Within EAM (force field), CoNi$_{2}$Pd (F$\bar{4}$3m, No. 216) is found to have a mean atomic volume of 12.2 Å³ per atom.